The (001) surface of VMo4 [C2/m] (10.7 Å film) was studied in r2SCAN meta-GGA, where its N(E) within ~0.2 eV of EF equals 0.718 states/eV per atom. Within SOGGA, cubic Ce1 Hg1 [Pm-3m] is found to have a total magnetic moment per atom of 0.62 μB per atom. Within r2SCAN meta-GGA, the Ag(Pd) defect (next to 6 Cu and 8 Pd) in trigonal Cu4 Ga1 Pd7 [P-3m1] (1 in 21) is found to have a ΔE_sub of 0.04 eV. Within DFT-LDA, orthorhombic Al1 V3 [Cmmm] (remark: doubtful: it includes the strain energy of another functional's geometry) is found to have a formation enthalpy of -0.07 eV atom⁻¹. The Zn(Al) defect in β-LiAlH4 (25% Zn) was studied in r2SCAN meta-GGA, where its unit cell dimension c equals 10.63 Å and its mean dopant–neighbour distance over the 4 closest atoms equals 1.654 Å. The Ta(Y) defect (next to 2 Cu, 3 S and 1 Se) in monoclinic Cu1 S2 Se1 Y4 [P2/m] (1 in 16) was studied in PET-OMat-S (machine-learned potential), where its ΔE_sub equals 2.94 eV. A neutral Se vacancy (site 6 of 10) in Nb4WSe10 [Cm] (45-atom cell, from the pure elements) was studied in rev-vdW-DF2 (remark: doubtful: it includes the strain energy of another functional's geometry), where its defect formation enthalpy ΔHf equals 2.53 eV. A neutral N vacancy in Ga3NAs2 [Pmm2] (24-atom cell, from the pure elements) was studied in PET-OMat-S (machine-learned potential), where its defect formation enthalpy ΔHf equals 1.28 eV. Within r2SCAN meta-GGA, the neutral Hf(i) defect in triclinic C3 Ga2 Hf5 [P-1] (30-atom cell, from the pure elements) (remark: doubtful: it includes the strain energy of another functional's geometry) is found to have a defect formation enthalpy ΔHf of 1.69 eV. The neutral Vac(Sc) defect (site 1 of 3) in monoclinic O6 Sc3 Zr1 [P21/m] (40-atom cell) was studied in r2SCAN meta-GGA, where its N(E) within ~0.4 eV of EF equals 0.057 states/eV per atom. tetragonal Al5 Co2 Ir1 Ni2(110) [P4mm] (4.1 Å film) was studied in r2SCAN meta-GGA (remark: doubtful), where its N(E) within ~0.2 eV of EF equals 0.541 states/eV per atom. Within HSE06 hybrid DFT, the neutral H(i) defect in monoclinic B2 Mo1 Ni1 [P21/m] (32-atom cell, from the pure elements) (remark: doubtful: it includes the strain energy of another functional's geometry) is found to have a defect formation enthalpy ΔHf of 1.11 eV.